DFT results

With DD-PBE0 on HSE06 geometries, we obtain for a Zr dopant on a Hf site in baddeleyite-type hafnium oxide (charge -1, spin 1/2, about C1 symmetry, nucleus: Hf with 7 O at 2.04 to 2.26 Å, 3.41 Å from the atom with the most spin) (remark: hardly checked against measurements for such a metal; the orbital term is left out, and may be large; the isotropic part lacks core polarization) an isotropic ¹⁷⁷Hf hyperfine coupling a of 7.08 MHz and an axial ¹⁷⁷Hf hyperfine coupling b (A∥ = a + 2b) of 0.20 MHz.